- SiGe (F-43m) at 6.25% Zn occupancy of the Ge site (1.5×10²¹ Zn atoms per cm³), chemically ordered alloy, periodic neutral impurities, r2SCAN lattice of the undoped host, spin-orbit coupling neglected: LAK on r2SCAN geometries (remark: not checked against measurements) free-hole count per dopant 2
- Ge (Fd-3m) with Mg on 1.56% of the Ge sites (6.8×10²⁰ cm⁻³), periodic array of neutral dopants, at the undoped r2SCAN lattice, no spin-orbit coupling, conduction band edge taken at L: r2SCAN meta-GGA (remark: not checked against measurements) free-hole count per dopant 2